First-principles data

Within TASK, C substituting for O together with added H near the amorphous SiO2/amorphous InGaZnO4 interface (structural model 2) (within non-crystalline SiO2, 1.7 Å from interface no. 1) (remark: one site in one model; one charge is only metastable; the passivant doesn't stay bonded at the defect; its depth differs with its charge; the same calculation in HSE06 missed its lab check) is found to have a (+2/+1) charge transition level above the a-InGaZnO4 VBM of -0.09 eV.
missing O atom with N added, near the boundary of amorphous Al2O3 on amorphous InGaZnO4 (within non-crystalline Al2O3, 5.1 Å from interface no. 2) was studied in DFT (r2SCAN) (remark: one site in one model; one charge is only metastable; the same calculation in HSE06 missed its lab check), where its (0/-1) charge transition level above the a-InGaZnO4 VBM equals 1.83 eV.